Computed values

According to r2SCAN with semicore states, an In atom (bonded to 5 O at 2.04 to 2.19 Å) in amorphous InGaZnO4 (melt-quench model no. 1, without defects) (remark: such values missed their lab check, which had only other elements; a learned potential made the glass) has a ¹¹⁵In quadrupole coupling C_Q (eQV_zz/h) of 357 MHz.